Simulation summary

bare NiSi(010), in the setting Pnma, whose b is the shortest axis, surface Ni atom (bonded to H and 5 Si, and to Al of the adsorbate; 0.2 Å above the adsorbate-free surface's top heavy atom) beside intact adsorbed AlH3(NMe3), coverage 0.89 per nm²; PBEsol ΔSCF on r2SCAN+rVV10 geometries (remark: its lab check passed, but had no case like this; the thin slab distorts; the surface is metastable, as it has a lower form; at best metastable, as a reacted form is lower); ΔBE(Ni 2p3/2) vs. the substrate peak -0.49 eV